Calculated properties

CuAu-ordered CuInTe2 by r²SCAN with spin–orbit coupling => valence split off energy 0.50 eV, valence spin splitting 0.00 meV, valence spin splitting coefficient α 0.15 eV Å, conduction spin splitting 0.00 meV, conduction spin splitting coefficient α 0.11 eV Å
Sr3Ca3TiS8 in R-3m by r²SCAN with spin–orbit coupling => valence split off energy 0.093 eV, valence spin splitting 0.00 meV, valence spin splitting coefficient α 0.00 eV Å, conduction spin splitting 0.00 meV, conduction spin splitting coefficient α 0.00 eV Å
Y2ScAlS6 in R3 by r²SCAN with spin–orbit coupling => valence split off energy 0.10 eV, valence spin splitting 0.00 meV, conduction spin splitting 0.00 meV
AcSF in P4/nmm by r²SCAN with spin–orbit coupling => valence split off energy 0.33 eV, valence spin splitting 0.00 meV, valence spin splitting coefficient α 0.00 eV Å, conduction spin splitting 0.00 meV, conduction spin splitting coefficient α 0.00 eV Å